Calculated properties

formula, case, measured, theory, result
antiperovskite CdNNi3, "(001) biaxial strain, ε_∥ = +3%, ε_⊥ = 0", -, PBE, mean density of states in a window of roughly ±0.2 eV centred on E_F 0.698 states/eV per atom; E_strain 25.17 meV/atom; average in-plane stress (σ_xx + σ_yy)/2 (tensile > 0) 10.37 GPa
MgO3Si ilmenite, under 6 GPa, "MgO3Si (enstatite, Pbca) at ambient pressure: band gap 8.8 eV (300 K, normal-incidence specular reflectance)", BLYP, calculated smallest valence-to-conduction band gap at the same k-point 6.720 eV